{"formula": "MgCdW2O8", "sg": "P2", "xc": "DFT-PBEsol", "formation energy [eV per atom]": -2.20}